* CaLaPd5P2 [P4/mmm]: HISS DOS within ~0.4 eV of E_F 0.151 states/eV per atom
* AlB3P2As2 [P3m1]: GFN1-xTB (tight binding) DOS within ~0.4 eV of E_F 0.048 states/eV per atom
* Pt2Ni6Ge3Si5 [Pm], neutral point defect B(i), supercell of 32 atoms: DFT-PBEsol DOS within ~0.4 eV of E_F 0.325 states/eV per atom
* ScPtAu [I4mm], point defect Ti(Sc), 20% Ti doping: DFT (r2SCAN) DOS within ~0.4 eV of E_F 0.433 states/eV per atom
* Sc2AsTe [P63/mmc], neutral point defect As(i), supercell of 32 atoms: DFT-PBEsol (remark: doubtful: the average over energy may be far from the value at the Fermi level itself, and can even change the other way) DOS within ~0.4 eV of E_F 0.453 states/eV per atom
* HfIn7Bi8 [Imm2], middle pair: DFT-PBEsol DOS within ~0.4 eV of E_F 0.444 states/eV per atom
* Pt9Zn2Sn [P4/mmm], point defect Ag(Pt) (site 2 of 4), 1-in-18 replacement: rev-vdW-DF2 DOS within ~0.4 eV of E_F 0.700 states/eV per atom
* SnGe7 [C2/m], neutral Ge vacancy (site 1 of 5), 32-atom cell: DFT (r2SCAN) DOS within ~0.4 eV of E_F 0.169 states/eV per atom
* PdPtGe [P4/nmm]: AM05 DOS within ~0.4 eV of E_F 0.200 states/eV per atom
* MnAu9Ag2 [P4/mmm], neutral point defect H(i), supercell of 24 atoms: DFT-PBEsol (remark: not the ground state) DOS within ~0.4 eV of E_F 0.337 states/eV per atom, spin polarization P close to the Fermi level -19.40 %, total spin moment per cell 8.807 μB, maximum local spin moment 4.140 μB
* V3Co2Ga2 [R-3m], point defect Mo(V) (next to 4 Co, 6 Ga and 4 V), 1-in-12 replacement: DFT (r2SCAN) (remark: doubtful) DOS within ~0.4 eV of E_F 0.585 states/eV per atom, spin polarization P close to the Fermi level 22.92 %, total spin moment per cell 9.797 μB, maximum local spin moment 1.262 μB
* GeSi6C [R3m], point defect P(Ge), 1-in-4 replacement: GFN1-xTB (tight binding) DOS within ~0.4 eV of E_F 0.217 states/eV per atom
* Ba2WAlO6 [I4/mmm], neutral O interstitial, 30-atom cell: DFT (r2SCAN) DOS within ~0.4 eV of E_F 0.185 states/eV per atom
* ScPdP [P31m]: r2SCAN+SOC (remark: doubtful: the average over energy may be far from the value at the Fermi level itself, and can even change the other way) DOS within ~0.4 eV of E_F 0.206 states/eV per atom
* CaCo3B2 [P6/mmm], neutral point defect C(i), supercell of 36 atoms: DFT (LDA) DOS within ~0.4 eV of E_F 0.516 states/eV per atom
* La2Rh4Ge3Si [P-4m2], point defect Au(Rh) (site 1 of 3), 1-in-16 replacement: DFT (r2SCAN) DOS within ~0.4 eV of E_F 0.597 states/eV per atom